According to PBEsol+D3(BJ), As2Ga3P (0 1 0) [#9] (5.9 Å thick film) has a computed energy gap of 0.26 eV. According to HSE06, CuGeTa (0 0 1) [#62] (11.1 Å thick film) has a computed energy gap of 0.00 eV. At the HSE06 level, AsB4P2Sb (11-20) [#160] (6.7 Å thick film) shows a computed energy gap of 1.02 eV. At the PBEsol level, a (0001) slab of NbNi3 (~13 Å thick, outermost Nb replaced by Ta) shows a computed energy gap of 0.00 eV. According to PBEsol, TlInB2O6 [R-3] has a computed energy gap of 1.62 eV. According to r2SCAN+SOC, the (100) surface of HfAu4Ga [Cmmm] (7.3 Å film) has a computed energy gap of 0.00 eV. At the rVV10 level, a two-dimensional crystal of BiMgZn [#12] (3 ML) shows a computed energy gap of 0.00 eV. At the PBEsol+DMFT level, GeIrMnRu (1 1 0) [#216] (6.3 Å thick film) shows a computed energy gap of 0.00 eV. At the HSE06 level, NaO6ScSn2 [#146] shows a computed energy gap of 3.98 eV. At the GW (G₀W₀@PBE) level, HI2Rb [#140] shows a computed energy gap of 5.62 eV. At the r2SCAN level, Cu2LaO2SSbSe [#44] shows a computed energy gap of 1.53 eV. At the TM level, H2Ta (1 1 1) [#225] (5.2 Å thick film) shows a computed energy gap of 0.00 eV. At the PBEsol level, BaSr3S4 [P4/mmm] shows a computed energy gap of 2.14 eV. At the vdW-DF3-opt2 level, O3SiZn (0 1 0) [#30] (14.4 Å thick film) shows a computed energy gap of 2.80 eV. At the HSE06 level, Co3Mn [#139] shows a computed energy gap of 0.00 eV. According to HISS+SOC, the (100) surface of TaNbSn [I4mm] (3.5 Å film) has a computed energy gap of 0.00 eV.